Calculated properties

Within HSE06 on r2SCAN+rVV10 geometries, titanium-doped tetragonal-phase HfO₂ (P42/nmc), doping level 12.5% of cation sites (on a (001) polar-phase template at 0% epitaxial strain, in its own energetically favored orientation, one Hf₂₈Ti₄O₆₄ quasirandom configuration) (remark: the same calculation in r2SCAN+rVV10 missed its lab check; the tetragonal cell is distorted, and is tetragonal only on average) is found to have an energy relative to the polar Pca21 film of 26.0 meV per formula unit.

Within HSE06 on r2SCAN+rVV10 geometries, the polar Pca2₁ phase of ZrO₂ with 3.12 cat.% Zn and compensating vacancies on 1.56% of O sites (on a (111) polar-phase template at -2% epitaxial strain, in its own energetically favored orientation, one Zr₃₁ZnO₆₃ quasirandom configuration) (remark: not checked against measurements) is found to have an energy relative to the polar Pca21 film of 0.0 meV per formula unit.